First-principles data

EuFCl [P4/nmm], (100) surface, 6.0 Å film by PBEsol => surface energy per unit area 0.58 J/m2
WFePd6 [P4/mmm], neutral Pd-on-Fe antisite, 32-atom cell by PBEsol => DOS near EF (about ±0.4 eV) 0.834 states/eV per atom, spin polarization near EF -35.06 %, total spin magnetic moment of the cell 12.94 μB, largest on-site spin moment 3.370 μB
Sr3TiRuO7 [I4mm], neutral O monovacancy (V_O) (next to 2 Ru), calculated in a cell of 48 atoms by PBEsol => DOS near EF (about ±0.4 eV) 0.266 states/eV per atom, spin polarization near EF -10.11 %, total spin magnetic moment of the cell 2.447 μB, largest on-site spin moment 0.801 μB
(11-20)-oriented Sc2InS surface [R3m], t_film = 3.5 Å by PBEsol => surface energy per unit area 1.19 J/m2
(10-11)-oriented Mg3Ni2In2 surface [R-3m], t_film = 11.5 Å by LDA (remark: doubtful: the cells may differ in a second way, such as a distortion that only some of them made, so their differences needn't come from the stated change) => E_vac − EF 3.60 eV
Mg2Ga2Al3 [C2/m], Si-on-Ga substitution (Si_Ga), 1-in-8 replacement by r²SCAN => DOS near EF (about ±0.4 eV) 0.269 states/eV per atom
AgMnTiS4 [Imma] by vdW-DF2 => DOS near EF (about ±0.4 eV) 0.580 states/eV per atom, largest on-site spin moment 2.700 μB
Fe4Pd5 [I4/mmm], Co substituting for Fe, 1 in 12 by r²SCAN => DOS near EF (about ±0.4 eV) 0.661 states/eV per atom, spin polarization near EF -57.90 %, total spin magnetic moment of the cell 41.18 μB, largest on-site spin moment 3.322 μB
BaSiGe [P213] by LDA (remark: doubtful: it includes the strain energy of another functional's geometry) => formation energy -0.49 eV atom⁻¹
Y2Pt3Pd3 [Pmmm], Ag substituting for Pt (site 3 of 3), 1 in 12 by r²SCAN => DOS near EF (about ±0.4 eV) 0.548 states/eV per atom
Ba4LaO5 [I4], (100) surface, 12.8 Å film by r²SCAN => mean distance to the closest neighbouring atom 2.459 Å, height difference between the highest and lowest nuclei in the film 12.44 Å, closest atom–atom distance 2.268 Å
Cs2NaLiTeSe [I212121] by B3LYP (remark: doubtful: it includes the strain energy of another functional's geometry) => energy relative to the composition-weighted average of Cs2NaLiTe2 and Cs2NaLiSe2 in their P-4m2 forms 9.722 meV per atom
Cu2Al3 [P-3m1] by HISS => computed band gap 0.00 eV
ZnAl2SeTe3 [P1] by PBEsol+D3(BJ) => V/N 26.9 Å³/atom
(110)-oriented Mg2AuAg surface [Fm-3m], t_film = 6.9 Å by TM => computed band gap 0.00 eV
LaCuO3 [R-3c], Mo substituting for Cu, 1 in 8 by r²SCAN => DOS near EF (about ±0.4 eV) 0.243 states/eV per atom
LaMnGe [P4/nmm], neutral Ge monovacancy (V_Ge), calculated in a cell of 24 atoms by PBEsol => mean radial displacement of the defect's first coordination shell (positive outward) -0.139 Å, maximum displacement of a host atom from its unrelaxed position 0.139 Å
(100)-oriented LaNbMnGe2 surface [I-4m2], t_film = 4.0 Å by PBEsol+DMFT => computed band gap 0.00 eV
MgAgSn [F-43m], (110) surface, 4.6 Å film by PBEsol (remark: doubtful) => DOS near EF (about ±0.2 eV) 0.561 states/eV per atom
TiCoNiAl5 [I4mm] by PBEsol => DOS near EF (about ±0.4 eV) 0.422 states/eV per atom, energy relative to the composition-weighted average of TiNi2Al5 and TiCo2Al5 in their I4/mmm forms 0.087 meV per atom
(110)-oriented InSnI3 surface [C2/m], t_film = 17.2 Å by PBEsol => E_vac − E_CBM 3.87 eV
Ba2ScP2 [C2/c], neutral Ba monovacancy (V_Ba), calculated in a cell of 30 atoms by r²SCAN => mean radial displacement of the defect's first coordination shell (positive outward) 0.045 Å, maximum displacement of a host atom from its unrelaxed position 0.444 Å
Zr2ZnAl, (100) surface slab, t_film ≈ 11 Å, surface ∥ parent {110}_tet by r²SCAN => E_vac − EF 3.84 eV
HfZr2TaSe8 [P2/m], neutral Se monovacancy (V_Se) (site 2 of 4), 24-atom supercell, elemental reference states by HSE06 (remark: doubtful: it includes the strain energy of another functional's geometry) => ΔEf 3.46 eV